First-principles data

Within PBE0@PBE, SnBi2Sb2Te7 (P3m1) ((0001) biaxial strain, ε∥ = +2.4%, ε⊥ = 0) (remark: doubtful: the step to a band edge, which was taken from another method's bands, may not hold here) is found to have a calculated lowest direct bandgap of 0.780 eV.

HfTa3C2O2 (P3m1) was studied in MACE-MPA-0 (machine-learned potential), where its Hill-averaged shear modulus GH equals 69.97 GPa, its Young's modulus (Voigt–Reuss–Hill average) equals 189.8 GPa, its elastic stiffness coefficient c11 equals 370.0 GPa, its elastic stiffness coefficient c12 equals 177.8 GPa, its elastic stiffness coefficient c13 equals 155.4 GPa and its elastic stiffness coefficient c33 equals 288.6 GPa.

Within SevenNet-0 (machine-learned potential), SnSi2O6 (C2) is found to have a volume per atom of 15.0 A^3/atom.

MnCo3 (P4/mmm) was studied in GGA-PBEsol, where its volume per atom equals 11.0 A^3/atom.

MnFe2PdB2 (Cmm2) (under biaxial strain of +3% in the (100) plane) was studied in GGA-PBEsol, where its DOS near EF (about ±0.4 eV) equals 0.792 states/eV per atom, its spin polarization near the Fermi level equals -2.96 %, its largest single-site spin moment (m_max) equals 2.134 μ_B and its ⟨σ∥⟩ (tension positive) equals 11.72 GPa.

Within GGA-PBEsol, Pb3Si5 (C222) is found to have a volume per atom of 21.4 A^3/atom.

Ba2ZrTiO6 (P4/mmm) ((100) biaxial strain, ε∥ = +1%, ε⊥ = 0) was studied in rigid-ion Morse (force field) (remark: without LO-TO splitting), where its highest-frequency Γ mode without LO–TO splitting equals 872 cm-1.

Within HSE06@PBE, Cs4GaNbBr12 (R-3m) is found to have a calculated lowest direct bandgap of 1.827 eV.

Within DFT-LDA, Al3PAsSb (P3m1) is found to have a θD from elastic constants of 382.9 K.

rock-salt PbTe (Fm-3m) (+1.5% axial strain in the [001] direction) was studied in GGA-PBE (remark: doubtful), where its average high-frequency dielectric constant equals 25.87 and its long-wavelength refractive index n∞ averaged over polarisation directions equals 5.086. Experimentally, PbTe (Fm-3m) has an electronic permittivity of 34.3 (8e+18 carriers per cm³, 300 K, p-type, infrared reflectivity). Experimentally, unstrained PbTe (Fm-3m) has a refractive index of 5.48 (at 18520 nm).

Within GGA-PBE, TiCrC2 (R-3m) is found to have a DOS near EF (about ±0.2 eV) of 0.475 states/eV per atom and an average vF of 2.893 10⁵ m/s.

Within DFT-LDA, CuIn2Al3O8 (Cm) is found to have an a-axis lattice constant of 16.76 Å, a b-axis lattice constant of 3.218 Å, a c of 5.611 Å, a crystal density of 5.540 g cm⁻³, a mean nearest-neighbor separation of 1.873 Å and a β (conventional cell) of 95.83 deg.